Calculated properties

With r²SCAN, we obtain for BiAlPAs (Pmm2) (on the lattice of InAlPAs) a calculated bandgap energy of 0.0 eV.